compound & space group & case & method & remark & result & experiment \\
\hline
In5AlN4As2 & P3m1 & Sn-for-In substitution (SnIn) (site 1 of 5), on 1 of 15 sublattice sites & LDA & doubtful: it includes the strain energy of another functional's geometry & ΔE_sub 0.4 eV & - \\
Ca3Ag6Sn5Si & Fmm2 & - & HISS & - & calculated E_g 0.0 eV & - \\
Al4AsPSb2 & P2/m & - & r2SCAN & - & crystallographic density D_x 4.712 g/cm3; average nearest-neighbor distance 2.646 Å; mean As–neighbor distance (6 nearest neighbors) 2.612 Å; mean P–neighbor distance (6 nearest neighbors) 2.563 Å & - \\
ordered GaSe0.75S0.25 & C2/m & - & PBEsol+D3(BJ) & - & calculated E_g 1.1 eV & - \\
Mg2PdBi & P4/mmm & - & r2SCAN & - & cell length a 3.324 Å; lattice parameter c 7.592 Å; crystallographic density D_x 7.206 g/cm3; average nearest-neighbor distance 2.905 Å; smallest interatomic separation 2.770 Å & - \\
CsRbH2Br2Cl2 & C2 & - & HSE06 & - & VRH shear modulus G 4.44 GPa; isotropic Young's modulus in the Voigt–Reuss–Hill (VRH) scheme 11.48 GPa; energy relative to the composition-weighted average of CsRbH2Cl4 and CsRbH2Br4 in their I422 forms -10.20 meV/atom; Voigt-Reuss-Hill Poisson ratio ν_VRH 0.291; polycrystalline longitudinal sound velocity 2.281 km/s; transverse wave speed c_T in a polycrystalline solid 1.238 km/s & - \\
La2Y2O & P4/mmm & neutral Y antisite on the La site (YLa), supercell of 30 atoms & r2SCAN & - & electronic density of states near the Fermi level (within about 0.4 eV) 0.962 states/eV per atom & - \\
Mo2SSe2Te & C2/m & - & MGGAC & - & calculated smallest valence-to-conduction band gap at the same k-point 1.444 eV & - \\
In2Te3 & P1 & Al-for-In substitution (AlIn) (4-fold site), on 1 of 14 sublattice sites & DD-RSH-CAM & doubtful: the cells may differ in a second way, such as a distortion that only some of them made, so their differences needn't come from the stated change & calculated widest DOS gap near the Fermi level E_F 1.057 eV; calculated energy gap between occupied and unoccupied states 1.057 eV & undoped In2Te3 (F-43m): band gap = 1.2 eV \\
YZr2Cu9 & R-3m & neutral Cu vacancy (site 3 of 3), 36-atom cell, from the pure elements & PBEsol & - & defect formation enthalpy ΔH_f 1.6 eV & - \\
Ag2CdSiS4 & Pmn21 & As substituting for S (site 1 of 3), 1 in 16 & HSE06 & doubtful: it includes the strain energy of another functional's geometry & ΔE_sub 1.8 eV & - \\
CoNiSi2 & P2_1 & - & LDA & - & electronic density of states near the Fermi level (within about 0.2 eV) 0.405 states/eV per atom & - \\
Sc5Te3 & P6_3/mcm & Ti-for-Sc substitution (TiSc) (5-fold site), on 1 of 20 sublattice sites & r2SCAN & - & cell length a 8.521 Å; lattice parameter c 5.769 Å; average bond length at the dopant site (5 nearest neighbors) 2.879 Å; atomic volume change ΔΩ/Ω_0 -0.813 % & - \\
Pb5S2SeTe2 & Imm2 & (010) surface, 6.2 Å film & HSEsol & - & calculated smallest valence-to-conduction band gap at the same k-point 1.750 eV & - \\
L12 Ni3Ge & Pm-3m & - & MACE-MPA-0 (machine-learned potential) & - & average volume per atom 11 Å^3/atom & - \\
YLuCu2C2 & Fmmm & - & r2SCAN & - & energy relative to the composition-weighted average of YCuC and LuCuC in their P42/mmc forms 3.505 meV/atom & - \\